{"formula": "Li4CuV5O15Cl", "sg": "P4", "xc": "r2SCAN+U", "μ_Cu [Bohr magnetons]": 0.71}
{"formula": "C6H14Cl2N2O2Pt", "sg": "Pc", "xc": "r2SCAN+rVV10 shifted to the HSE06 gap", "long-wavelength refractive index": 1.75, "high-frequency dielectric constant": 3.07, "index of refraction at 589 nm": 1.78, "zero-frequency electronic birefringence Δn(0)": 0.148, "optical birefringence at 589 nm": 0.169, "constringence": 32}
{"formula": "La2CoN3", "sg": "Immm", "xc": "r2SCAN meta-GGA", "imaginary part of the interband dielectric function at 0.5 eV": 2.0, "imaginary part of the interband dielectric function at 0.75 eV": 3.7, "imaginary part of the interband dielectric function at 1 eV": 5.9, "imaginary part of the interband dielectric function at 1.25 eV": 8.2, "imaginary part of the interband dielectric function at 1.5 eV": 8.4, "imaginary part of the interband dielectric function at 2 eV": 6.2}
{"formula": "V5Si2P", "sg": "I4/mcm", "xc": "r2SCAN meta-GGA", "plasma frequency ωp [eV]": 3.85, "root mean square (RMS) electron velocity on the Fermi surface [×10⁵ m/s]": 3.14, "product of resistivity and mean free path [×10⁻¹⁶ Ω m²]": 10.9, "min. plasma freq. [eV]": 3.82, "maximum plasma frequency [eV]": 3.86, "resistivity–mean free path product along the best axis [×10⁻¹⁶ Ω m²]": 10.6}
{"formula": "Bi5Ru2O12", "sg": "C2/m", "xc": "HSE06 hybrid DFT", "computed band gap Eg [eV]": 1.6}
{"formula": "N2TeSe2", "sg": "C2/m", "xc": "r2SCAN+rVV10", "density-of-states mass md* for holes [mₑ]": 5.7, "effective DOS Nv (T = 300 K) [cm⁻³]": 3.4e+20, "E(VB) − E(VB−1) [eV]": 0.88}
{"formula": "YMgGa6", "sg": "P4/mmm", "xc": "r2SCAN meta-GGA", "hyperbolic window width [eV]": 0.00, "absorptive part ε2 of the interband dielectric function averaged from 800 to 2500 nm": 65}
{"formula": "LaMnN3", "sg": "C2/m", "xc": "r2SCAN shifted to the HSE06 gap", "principal refractive index at 589 nm (18° from a)": 2.83, "RI at 589 nm (12° from the c axis)": 3.25, "refractive index nb at 589 nm": 4.36}
{"formula": "CoPSe", "sg": "Pbca", "xc": "r2SCAN meta-GGA", "number of electrons in occupied 3d states per Co atom": 7.9, "mean energy of the filled cobalt 3d states measured from the valence band edge [eV]": -1.82, "number of electrons in occupied 3p states per P atom": 3.4, "mean energy of the filled phosphorus 3p states measured from the valence band edge [eV]": -3.86, "number of electrons in occupied 4p states per Se atom": 4.3, "mean energy of the filled selenium 4p states measured from the valence band edge [eV]": -4.05}
{"formula": "RbLiZnO2", "sg": "I-4m2", "xc": "r2SCAN meta-GGA", "computed Eg^dir [eV]": 2.95}
{"formula": "CaPa2S6", "sg": "P-31m", "xc": "r2SCAN+rVV10", "electron effective mass mn* (density of states) [mₑ]": 16, "electron effective density of states (Nc) at room temperature [cm⁻³]": 1.6e+21, "gap to the next-higher conduction band [eV]": 0.00, "valence-band hole effective mass [mₑ]": 1.8, "density-of-states mass md* for holes [mₑ]": 7.8, "effective DOS Nv (T = 300 K) [cm⁻³]": 5.5e+20}
{"formula": "BaSrMnS3", "sg": "Pnma", "xc": "r2SCAN meta-GGA", "AFM ordering temperature (TN) [K]": 35, "mean-field critical temperature [K]": 227, "ΘCW [K]": -270, "energy width of the spin-wave spectrum [meV]": 26}